formula & case & method & remark & energy of the transition state with respect to the separated reactants [eV] & transition-state energy relative to the adsorbed state [eV] \\
\hline
clean copper (111) surface & reaction [C4H10O3Si]* + Ru(tmm)(CO)3 → [C4H10O3Si]Ru(tmm)(CO)2* + CO (Ru(tmm)(CO)3 = tricarbonyl(trimethylenemethane)ruthenium) at a full inhibitor layer of butyltrihydroxysilane (bound by Si(nBu)(OH)3 → SiC4H11O3* + ½ H2; 5.4 per nm²), less one molecule per cell,, cell footprint 1.48 nm² & r2SCAN+rVV10 & not checked against measurements; a lower path may exist; from a constrained structure, not a true saddle; the reference layer relaxed to a lower form & 3.84 & 4.26 \\